{"formula": "Sb2TaVO8", "sg": "#8", "xc": "mBJ", "calculated band gap [eV]": 1.5}